DFT results

## 3C-SiC, B-B pair (B_Si–B_C), 3C polytype, charge -1, spin 1/2, about C3v symmetry, nucleus: Si with 4 C at 1.89 to 1.90 Å, 4.66 Å from the atom with the most spin, mean of 3 alike
DD-PBE0 on HSE06 geometries results
remark: the isotropic part lacks core polarization
isotropic HFCC of ²⁹Si: -26.1 MHz
anisotropic HF interaction constant b for ²⁹Si (defined by A∥ = a + 2b): -3.75 MHz

## diamond cubic Si (Fd-3m), Pt on Si's site next to Se on Si's site, charge +1, spin 1/2, about C1 symmetry, nucleus: Si with 4 Si at 2.35 to 2.36 Å, 5.93 Å from the atom with the most spin
HSE06 results
remark: sensitive to the k-mesh; the isotropic part lacks core polarization
isotropic HFCC of ²⁹Si: -28.0 MHz
anisotropic HF interaction constant b for ²⁹Si (defined by A∥ = a + 2b): -4.59 MHz